Calculated properties

At the GAM level, a neutral Ge-on-Co antisite (site 2 of 2) in CoGeO3 (space group C2/c) (40-atom cell) shows a calculated energy gap between occupied and unoccupied states of 0.000 eV.